First-principles data

Within HSE, CuGePS [R3m] is found to have a volume of 19 Å³ per atom. Pb₂STe [C2/m] was studied in r²SCAN, where its volume equals 31 Å³ per atom. Ru₈Ta [I4/mmm] was studied in GFN1-xTB (tight binding), where its volume equals 14 Å³ per atom. Ga₄In₃Sb₄As₃ [R3m] (+2.4% biaxial strain parallel to (0001)) was studied in SG4, where its volume equals 29 Å³ per atom. Within r²SCAN, LuMn2Al5 [I4/mmm] is found to have a volume of 16 Å³ per atom. AlAg₂Ba [Cmcm] was studied in MACE-MPA-0 (machine-learned potential), where its volume equals 27 Å³ per atom. Within HSE, Hg₂Cs₂Br₂I₃Cl [Pm] (+1.6% strain applied along the [001] axis) (remark: doubtful: it relaxed to a cell whose proportions differ from the given one's by over 8%) is found to have a volume of 50 Å³ per atom. Within GGA-PBEsol, CuNiF₆ [R3̄] is found to have a volume of 11 Å³ per atom. Within LDA, Cs₄Au₂PBi [Amm2] is found to have a volume of 35 Å³ per atom. InZnNi₆ [P6̄m2] (ferromagnetic configuration) was studied in GGA-PBEsol, where its volume equals 12 Å³ per atom. RuCoP₂ [P2₁/m] (+0.5% strain applied along the [010] axis) was studied in MACE-MPA-0 (machine-learned potential), where its volume equals 13 Å³ per atom. Within r²SCAN, Ni₇Ca₃SiGe [R3m] is found to have a volume of 15 Å³ per atom.